reaction Mo(cyclo[CCHCHCHCHCH])* → Mo* + cyclo[CCHCHCHCHCH]* on Mo/Si-terminated tetragonal MoSi2(110)
functional: rev-vdW-DF2
remark: DFT didn't follow the whole path
Mo–C distance in the transition state, breaking bond: 3.11 Å
TS imaginary mode frequency with a frozen slab (absolute value): 45 cm^-1
transition-state net Bader charge of the adsorbate: -1.50 e
zero-point energy contribution to the forward activation barrier: -0.10 eV